[r2SCAN] monoclinic HfO2, complex of indium substituting for hafnium and indium substituting for hafnium, charge state 0 (remark: such values missed their lab check): initial-state O 1s binding-energy shift from the perfect crystal (one atom 3.1 Å from the defect's centre, the lower in value of 2 sorts there) = -0.29 eV, initial-state O 1s binding-energy shift from the perfect crystal (one atom 3.1 Å from the defect's centre, the higher in value of 2 sorts there) = 0.20 eV, initial-state O 1s binding-energy shift from the perfect crystal (one atom 3.2 Å from the defect's centre, the lower in value of 2 sorts there) = 0.07 eV, initial-state O 1s binding-energy shift from the perfect crystal (one atom 3.2 Å from the defect's centre, the higher in value of 2 sorts there) = 2.56 eV, initial-state O 1s binding-energy shift from the perfect crystal (one atom 3.8 Å from the defect's centre) = -0.01 eV, initial-state O 1s binding-energy shift from the perfect crystal (one atom 3.9 Å from the defect's centre) = 0.04 eV
[r2SCAN] m-ZrO2, complex of silicon substituting for zirconium and silicon substituting for zirconium, charge state 0 (remark: such values missed their lab check): initial-state O 1s binding-energy shift from the perfect crystal (one atom 4.9 Å from the defect's centre) = 0.33 eV
[r2SCAN] cubic Y2O3 [Ia-3], complex of fluorine substituting for oxygen and germanium substituting for yttrium, charge state +2, at the Y site coordinated by 6 O at 2.25–2.33 Å (remark: such values missed their lab check): initial-state O 1s binding-energy shift from the perfect crystal (one atom 1.9 Å from the defect's centre) = 1.57 eV, initial-state O 1s binding-energy shift from the perfect crystal (one atom 2.0 Å from the defect's centre, the lower in value of 2 sorts there) = 1.51 eV, initial-state O 1s binding-energy shift from the perfect crystal (one atom 2.0 Å from the defect's centre, the higher in value of 2 sorts there) = 1.57 eV, initial-state O 1s binding-energy shift from the perfect crystal (one atom 3.2 Å from the defect's centre) = 1.57 eV, initial-state O 1s binding-energy shift from the perfect crystal (one atom 3.4 Å from the defect's centre, the lower in value of 2 sorts there) = 0.07 eV, initial-state O 1s binding-energy shift from the perfect crystal (one atom 3.4 Å from the defect's centre, the higher in value of 2 sorts there) = 0.54 eV
[r2SCAN] HfSiO4 [I41/amd], vacancy of O next to interstitial H, charge -3 (remark: such values missed their lab check): initial-state O 1s binding-energy shift from the perfect crystal (one atom 2.9 Å from the defect's centre, the higher in value of 2 sorts there) = -0.79 eV, initial-state O 1s binding-energy shift from the perfect crystal (one atom 3.1 Å from the defect's centre) = -1.43 eV, initial-state O 1s binding-energy shift from the perfect crystal (one atom 3.3 Å from the defect's centre, the lower in value of 2 sorts there) = -1.07 eV, initial-state O 1s binding-energy shift from the perfect crystal (one atom 3.3 Å from the defect's centre, the higher in value of 2 sorts there) = -0.92 eV, initial-state O 1s binding-energy shift from the perfect crystal (one atom 3.4 Å from the defect's centre) = -1.08 eV, initial-state O 1s binding-energy shift from the perfect crystal (mean over 2 atoms 4.3 Å from the defect's centre) = -1.65 eV